DFT results

[DFT-PBEsol] LuYHg6 (#166): formation enthalpy = -0.40 eV/atom
[SCAN] ordered In0.5Al0.5P0.5Sb0.5 (#25) (remark: doubtful: it includes the strain energy of another functional's geometry): formation enthalpy = -0.29 eV/atom